DFT results

## reaction Ru(PhEt)* → Ru(cyclo[C(CH2CH2)CHCHCHCHCH])* + H* on Ru(10-15) precovered with 13.3 O per nm², 1.35 nm² cell, PhEt: ethylbenzene
optB88-vdW//rev-vdW-DF2 results
remark: the same calculation in rev-vdW-DF2 missed its lab check on clean surfaces' barriers; the surface itself rearranges; the search may have missed a lower arrangement of the layer; it binds differently on the clean surface
change in transition-state energy from the clean surface, with both energies relative to the gas: 3.09 eV

## the reaction HCOOH* → CHOH* + O* on Rh(111) precovered with 1.3 hfac per nm², 1.57 nm² cell, hfac: hexafluoroacetylacetonate
rev-vdW-DF2 results
remark: this method missed its lab check on clean surfaces' barriers; the barrier may be too high, as the path starts above the reactants' lowest state; the clean surface's value is doubtful; the clean surface's cell may differ in width
change in transition-state energy from the clean surface, with both energies relative to the gas: -0.14 eV